GGA-PBEsol gives Cu₃Mg₃P₄ (copper magnesium phosphide) in P4̄3m a heat of formation of -0.2 eV atom⁻¹.
GGA-PBE predicts that B2 TiAu in Pm-3m has a heat of formation of -0.3 eV atom⁻¹.